Computed values

Formula; Space group; Functional; Result
Sn4Ni5Sr2; C2/m, #12; r2SCAN; "unscreened plasma energy of free electrons 3.35 eV; least unscreened plasma energy over polarisations 2.38 eV; lowest plasmon 13.04 eV; plasmonic quality −ε1/ε2 at 633 nm 0.32; sunlight absorbed by an opaque piece 45 %; daylight through a 10 nm film 40 %"
HgLi4; I4/m, #87; r2SCAN; "unscreened plasma energy of free electrons 6.17 eV; least unscreened plasma energy over polarisations 6.05 eV; lowest plasmon 7.28 eV; plasmonic quality −ε1/ε2 at 633 nm 2.7; sunlight absorbed by an opaque piece 20 %; daylight through a 10 nm film 54 %"
Ca3Au9Sn2; Immm; r2SCAN; "unscreened plasma energy of free electrons 4.30 eV; least unscreened plasma energy over polarisations 3.74 eV; lowest plasmon 11.28 eV; plasmonic quality −ε1/ε2 at 633 nm 0.90; sunlight absorbed by an opaque piece 30 %; daylight through a 10 nm film 30 %"
TiFeAl; Cmcm; r2SCAN; "unscreened plasma energy of free electrons 3.76 eV; least unscreened plasma energy over polarisations 3.38 eV; lowest plasmon 17.17 eV; sunlight absorbed by an opaque piece 45 %; daylight through a 10 nm film 24 %; width of hyperbolic range 0.00 eV"